Computed values

## Li5GeAs3 (C2/c)
r2SCAN+rVV10 results
magnetic moment per atom: 0.00 μB/atom

## Ag2ZrTeO6 (R-3)
DFT-r2SCAN results
magnetic moment per atom: 0.00 μB/atom

## MnFe5Al6 (C2/m)
DFT-r2SCAN results
magnetic moment per atom: 0.00 μB/atom

## Y2Pt4AlSi3 (P-4m2)
DFT-r2SCAN results
magnetic moment per atom: 0.00 μB/atom

## Ti4AlN2 (Cmcm)
DFT-r2SCAN results
magnetic moment per atom: 0.00 μB/atom

## PdAuO2 (C2/m)
DFT-r2SCAN results
magnetic moment per atom: 0.00 μB/atom

## BiTa3O9 (P2_1/m)
r2SCANh results
magnetic moment per atom: 0.00 μB/atom

## Ba4Mg3Al5 (P6_3/mmc)
r2SCAN+rVV10 results
magnetic moment per atom: 0.00 μB/atom

## In31SbTe32S16 (Cm)
HSEsol results
magnetic moment per atom: 0.00 μB/atom

## Cu16B15AsSe32 (I-4)
r2SCANh results
magnetic moment per atom: 0.00 μB/atom

## Ag3BiTe4 (P2/m)
r2SCAN+rVV10 results
magnetic moment per atom: 0.00 μB/atom

## Sc2H3As3O9 (Pnma)
DFT-r2SCAN results
magnetic moment per atom: 0.00 μB/atom

## Sm(IO3)3 (P21/c)
DFT-r2SCAN results
remark: 4f moments left out
magnetic moment per atom: 0.00 μB/atom

## Y16NiW7O48 (P1)
DFT-r2SCAN results
remark: the magnetic order is undecided
magnetic moment per atom: 0.03 μB/atom

## AlGeSe (R-3m)
r2SCAN+D4 results
magnetic moment per atom: 0.00 μB/atom

## Mg5O4(OH)2 (P-3m1)
r2SCAN+rVV10 results
magnetic moment per atom: 0.00 μB/atom